* Ir7Rh (Fm-3m): DFT (PBEsol) density of states N(E) averaged over approximately EF ± 0.2 eV 0.952 states/eV per atom, Voigt–Reuss–Hill shear modulus 237.0 GPa, polycrystalline Young's modulus (Hill) 587.9 GPa, C11 630.2 GPa, C12 250.5 GPa, C44 274.9 GPa
* Zn2Cd2SSe3 (R3m): r2SCAN meta-GGA lowest zone-center optical phonon frequency (negative if imaginary) 28.03 cm⁻¹
* cesium hexafluoroiodate(V) (R-3): DFT (PBEsol) static dielectric constant κ 7.8
* Sr2SeF2 (I4/mmm): DFT (PBEsol) mean atomic volume 20.2 Å³/atom
* Mo3TiS6Te2 (P3m1), +3% biaxial strain in the (0001) plane, other dimensions held: r2SCAN+D3(BJ) lowest zone-center optical phonon frequency (negative if imaginary) 15.73 cm⁻¹
* Ta3ZrW2 (P4/mmm): DFT (PBEsol) density of states N(E) averaged over approximately EF ± 0.2 eV 0.966 states/eV per atom
* magnesium metaniobate (Amm2): HISS elastic-constant Debye temperature TD 318.9 K
* In4As3Bi (Amm2): PET-OMAD-S (machine-learned potential) lowest zone-center optical phonon frequency (negative if imaginary) 21.31 cm⁻¹